Calculated properties

formula & symmetry & method & remark & max. atomic moment [μ_B] & saturation magnetisation μ_0M_s [T] & magnetic energy difference ΔE = E_other − E_FM (lowest-energy other order) [meV per magnetic atom] \\
\hline
EuMg3B8F32 & P-1 & r2SCAN+rVV10 & the magnetic order is undecided & 6.75 & 0.16 & 0.0 \\